First-principles data

Q: What does r2SCAN+rVV10 give for Na4Sn3S8 (space group C2/c, #15)?
A: The G is 13 GPa and the elastic modulus is 35 GPa.

Task: estimate the r2SCAN result for the (010) surface of Ru3Al2Si (space group Cmmm).
Answer: E_surf 2.44 J m-2

Q: What does r2SCAN give for SrCu2Sn2 (space group C2/m, #12)?
A: The magnetic moment per atom is 0.00 μB/atom.

Q: What does r2SCAN give for FeSbTe (space group P2_1/c, #14) (without spin polarization)?
A: The cell volume per atom is 20.5 Å³ per atom.